First-principles data

| Crystal | Space group | Case | Functional | Remark | Result |
|---|---|---|---|---|---|
| BeSiCO | Pmm2, #25 | C-site P, sublattice concentration 1/8 | PBEsol | - | lattice parameter a 3.041 Å; unit-cell edge length b 3.063 Å; c 4.000 Å; average distance from the impurity site to the 4 nearest atoms 2.076 Å; ΔV_atom/V_atom 4.545 % |
| FeNi2 | P2/m, #10 | - | PBEsol | - | shortest interatomic distance 2.442 Å |
| BaHfZn2 | P4/mmm, #123 | (110) surface plane, film thickness 5.0 Å | PBE | - | workfunction 2.8 eV |
| MnP-type PtSi | - | (010) surface plane, film thickness 9.1 Å | MACE-MPA-0 (machine-learned potential) | - | surface energy σ 1.5 J m⁻² |
| NbS2I2 | - | I-site Te in a sheet, dopant: Te, 25% | PBEsol | doubtful: the moment doesn't fit the electron count, so bands are partly filled on this k-mesh | total spin magnetic moment of the cell 0.875 Bohr magnetons; largest atomic spin magnetic moment 0.256 Bohr magnetons |
| α-GeSe | Pnma, #62 | ultrathin sheet, 3-layer | LDA | - | cleavage energy 0.4 J m⁻² |
| B1 PbSe | - | (001) surface plane, film thickness 15.2 Å | PBEsol | - | ⟨d_NN⟩ 2.936 Å; slab thickness d between the centres of the outermost atoms 12.09 Å; shortest interatomic distance 2.886 Å |
| NaCuCl2 | P3m1, #156 | (11-20) surface plane, film thickness 6.1 Å | PET-OMAD-S+D3(BJ) (machine-learned potential) | - | surface energy σ 0.2 J m⁻² |
| α-Rh2O3 | - | (0001) surface plane, film thickness 9.4 Å | RPBE | - | IP 4.9 eV |
| SnGeS2Se2 | P2_1/m, #11 | - | PBE+D3(BJ) | - | V/N 22 Å^3/atom |
| GeBi2Te4 | R-3m | sheet, 1 layer | rev-vdW-DF2 | - | E_f -0.1 eV/atom |
| La2BiGaBr3 | P4/mmm | - | PET-OMAD-S (machine-learned potential) | - | E_f -1.1 eV/atom |
| ordered Hf0.5Zr0.5O2 | P2_1/m, #11 | (010) surface plane, film thickness 5.4 Å | HSE06@PBE | - | IP 6.7 eV |
| CrB-type YGe | Cmcm, #63 | (010) surface plane, film thickness 5.4 Å | SevenNet-l3i5 (machine-learned potential) | - | surface energy σ 0.8 J m⁻² |
| ordered Sn0.5Ge0.5 | P3m1, #156 | Sn-site Mn, sublattice concentration 1/18 | r²SCAN | doubtful: the moment doesn't fit the electron count, so bands are partly filled on this k-mesh | total spin magnetic moment of the cell 3.75 Bohr magnetons; largest atomic spin magnetic moment 3.861 Bohr magnetons |
| CuInSnGeO6 | R3 | - | r²SCAN | - | V/N 12 Å^3/atom |